{"formula": "magnesium silver chloride (MgAgCl3)", "sg": "R-3", "case": "neutral Cl vacancy defect, 40-atom cell", "xc": "DFT (LDA)", "computed widest gap near the Fermi level [eV]": 1.454, "computed gap between filled and empty levels [eV]": 0.000}
{"formula": "Mg-Ag-Cu compound MgAg2Cu", "sg": "I-4m2", "case": "(100) surface, 3.9 Å film", "xc": "r2SCAN+rVV10", "remark": "doubtful", "work function [eV]": 4.0}